RPBE//rev-vdW-DF2 gives SiH3Cl* → SiH2Cl* + H* on NiSi(111) (Ni/Si-terminated) with 1.3 nm⁻² of preadsorbed N,N'-diisopropylacetamidinate (1.54 nm² cell, iPr-amd: N,N'-diisopropylacetamidinate) (remark: getting through the layer probably has a higher barrier; no saddle, as the path falls straight to the products) a peak energy of the proposed pathway relative to the adsorbed products at infinite separation of 1.70 eV and a highest energy on the proposed pathway, relative to the vapor-phase reactant of 1.16 eV.
RPBE//rev-vdW-DF2 predicts that the reaction SiH2I2* → SiHI2* + H* on Ni-terminated δ-Ni2Si(100) (axes b < a < c) precovered with 5.7 CO per nm² (1.05 nm² cell) (remark: the layer rearranges into a higher form than its reference, and a lower one may exist; no saddle was found on the path) has a peak energy of the proposed pathway relative to the adsorbed products at infinite separation of 0.17 eV, a highest energy on the proposed pathway, relative to the vapor-phase reactant of -0.08 eV and an E_max(covered) − E_max(clean) along the proposed path, each referenced to the gas of 1.34 eV.